r2SCAN with HSE06 band edges gives a nickel-on-hafnium substitution in tetragonal perovskite SrHfO3 (in the growth that favours it most) (remark: further charges may be stable; The perfect crystal gains by a distortion that a defect or a carrier set off in another calculation, so it is probably unstable at 0 K, and these numbers are for the undistorted form) a charge-state +3 formation energy (EF at the VB maximum) of -1.16 eV, a charge-state +2 formation energy (EF at the VB maximum) of -0.48 eV, a charge-state +1 formation energy (EF at the VB maximum) of 0.40 eV, a charge-state 0 formation energy (EF at the VB maximum) of 1.23 eV, a charge-state -1 formation energy (EF at the VB maximum) of 3.26 eV and a charge-state -2 formation energy (EF at the VB maximum) of 5.43 eV.
r2SCAN with HSE06 band edges gives interstitial Ba in BaTe4O9 (C2/c) (in the growth that favours it most) (remark: further charges may be stable) a charge-state +2 formation energy (EF at the VB maximum) of -0.19 eV.
r2SCAN+rVV10 with HSE06 band edges predicts that a vacant bismuth site in α-NaFeO2-type KBiS2 (in the growth that favours it most) (remark: further charges may be stable) has a charge-state +3 formation energy (EF at the VB maximum) of -0.17 eV.
r2SCAN+rVV10 with HSE06 band edges predicts that a manganese-on-platinum substitution in 1T-PtS2 (in the growth that favours it most) has a charge-state 0 formation energy (EF at the VB maximum) of 0.39 eV and a charge-state -1 formation energy (EF at the VB maximum) of 1.29 eV.
r2SCAN with HSE06 band edges gives Co on Ta's site in Ba2InTaO6 (Fm-3m) (in the growth that favours it most) a charge-state +3 formation energy (EF at the VB maximum) of -1.12 eV, a charge-state +2 formation energy (EF at the VB maximum) of -0.20 eV and a charge-state +1 formation energy (EF at the VB maximum) of 0.35 eV.
r2SCAN with HSE06 band edges gives a manganese-on-titanium substitution in BaTi5O11 (P2_1/c) (site 4e at 0.49 0.17 0.07, in the growth that favours it most) a charge-state +1 formation energy (EF at the VB maximum) of -0.96 eV, a charge-state 0 formation energy (EF at the VB maximum) of -0.05 eV and a charge-state -1 formation energy (EF at the VB maximum) of 2.98 eV.
r2SCAN with HSE06 band edges gives a silicon-on-vanadium substitution in Sr2BiV3O11 (P-1) (site 2i at 0.37 0.58 0.24, in the growth that favours it most) (remark: further charges may be stable) a charge-state 0 formation energy (EF at the VB maximum) of 1.45 eV and a charge-state -1 formation energy (EF at the VB maximum) of 2.68 eV.
r2SCAN with HSE06 band edges gives a cerium-on-indium substitution in CuAu-ordered InGaP2 (P-4m2) (in the growth that favours it most) (remark: further charges may be stable) a charge-state +1 formation energy (EF at the VB maximum) of 2.18 eV and a charge-state 0 formation energy (EF at the VB maximum) of 2.46 eV.
r2SCAN with HSE06 band edges gives the oxygen self-interstitial in wolframite-type ScTaO4 (P2/c) (in the growth that favours it most) a charge-state +3 formation energy (EF at the VB maximum) of 0.28 eV.
r2SCAN with HSE06 band edges gives a niobium-on-zirconium substitution in SrZrO3 (Pnma) (in the growth that favours it most) (remark: further charges may be stable) a charge-state +1 formation energy (EF at the VB maximum) of -4.04 eV, a charge-state 0 formation energy (EF at the VB maximum) of 0.47 eV, a charge-state -1 formation energy (EF at the VB maximum) of 5.26 eV and a charge-state -2 formation energy (EF at the VB maximum) of 10.37 eV.
r2SCAN with HSE06 band edges gives a sulfur-on-nitrogen substitution in K-phase YSiO2N (C2/c) (site 8f at 0.1 0.34 0.12, in the growth that favours it most) (remark: further charges may be stable; By its imaginary polar vibration the perfect crystal would distort at 0 K, and these numbers are for the undistorted form) a charge-state +1 formation energy (EF at the VB maximum) of -0.24 eV.
r2SCAN with HSE06 band edges predicts that Fe on Ca's site in SrCa3O4 (Pm-3m) (in the growth that favours it most) has a charge-state +4 formation energy (EF at the VB maximum) of -1.48 eV, a charge-state +3 formation energy (EF at the VB maximum) of -2.03 eV, a charge-state +2 formation energy (EF at the VB maximum) of -2.00 eV and a charge-state +1 formation energy (EF at the VB maximum) of -1.07 eV.